Computed values

Cu₂Pt₄SiB₂S₁₀ (No. 17) / r²SCAN / density ρ: 6.54 g/cc / energy relative to competing phases: 32 meV/atom / cohesive energy (E_coh): 4.57 eV atom⁻¹